Computed values

dissociation of PHF⁻ into PF and H⁻ in the gas phase; ωB97M-V//ωB97X-D3(BJ) (remark: not checked against measurements); energy change on dissociation at 0 K 3.40 eV